{"compound": "BiFS", "space_group": "P3m1", "method": "r2SCAN shifted to the HSE06 gap + spin-orbit coupling", "computed onset above band gap [eV]": 0.01, "onset of direct absorption at 10 per μm [eV]": 2.59, "direct absorption at 589 nm [per μm]": 4.2, "efficiency of an ideal solar cell 0.5 μm thick by direct absorption [%]": 29.7}
{"compound": "Cl6CuHRb2", "space_group": "I4/mmm", "method": "r2SCAN+rVV10 shifted to the HSE06 gap", "computed onset above band gap [eV]": 0.12, "onset of direct absorption at 10 per μm [eV]": 2.15, "direct absorption at 589 nm [per μm]": 5.1, "efficiency of an ideal solar cell 0.5 μm thick by direct absorption [%]": 23.1}